DFT results

r²SCAN+D4 run on tetragonal XeBr2 (I4/mmm, no. 139) (remark: without LO-TO splitting) finished: highest zone-center phonon frequency = 298 cm-1